{"formula": "uranium dibismuthide", "sg": "Pnma, #62", "xc": "MACE-MPA-0 (machine-learned potential)", "arithmetic mean of the Voigt and Reuss shear moduli [GPa]": 26.46, "Hill Young's modulus E_H [GPa]": 68.80, "Hill-averaged Poisson ratio": 0.300, "longitudinal wave velocity of the polycrystalline aggregate [km/s]": 2.770, "transverse sound velocity v_t of the polycrystalline aggregate [km/s]": 1.481, "Debye temperature Θ_D from the average sound velocity [K]": 158.3}
{"formula": "C4H20B4Br2N2O6", "sg": "P-1, #2", "case": "at 3 GPa", "xc": "rVV10", "arithmetic mean of the Voigt and Reuss shear moduli [GPa]": 10.48, "Hill Young's modulus E_H [GPa]": 28.43, "Hill-averaged Poisson ratio": 0.356}